According to PBEsol on HSE06 geometries, a N interstitial defect (N_i) in monoclinic HfO2 (charge 0, spin 1/2, about C1 symmetry, nucleus: Hf with 7 O at 2.09 to 2.29 Å and 1 N at 2.19 Å, 2.19 Å from the atom with the most spin) (remark: the isotropic part lacks core polarization) has an isotropic hyperfine coupling constant of ¹⁷⁷Hf of -9.37 MHz and a dipolar ¹⁷⁷Hf hyperfine coupling constant T (A∥ = a_iso + 2T) of 0.82 MHz.